DFT results

Compound; Space group; Case; Functional; Result
Sn3Au8GdSr2; Pnnm; -; PBE+U; "a 9.838 Å; b 14.08 Å; c-axis lattice parameter 4.769 Å"
ScSbSe2Te; R3m; +1.6% biaxial strain in the (0001) plane; PBE+D3(BJ); "a 4.041 Å; c-axis lattice parameter 57.04 Å; density 5.585 g/cm^3; mean nearest-neighbour distance 2.830 Å; shortest center-to-vertex distance in the Se coordination polyhedron 2.652 Å; maximum distance from Se to its first-shell neighbors 2.980 Å"